crystal  symmetry  theory  formation energy [eV/atom]
strontium hexafluorotitanate  Fm-3m  r2SCAN+U  -3.89